First-principles data

## YAu3Al in P2_1/m, no. 11
r²SCAN results
mean Bader charge (Y): 1.84 e
mean Bader charge (Au): -1.22 e
mean Bader charge (Al): 1.82 e